Calculated properties

| crystal | symmetry | functional | result |
|---|---|---|---|
| Ca4TlPb3 | P4/mmm | r²SCAN | DOS at E<sub>F</sub> 0.41 per eV per atom |
| yttrium manganese platinum silicide (Y<sub>2</sub>MnPt<sub>3</sub>Si<sub>4</sub>) | P-4m2 | r²SCAN | product of resistivity and electron mean free path along the least favourable axis 52.2 ×10⁻¹⁶ Ω m² |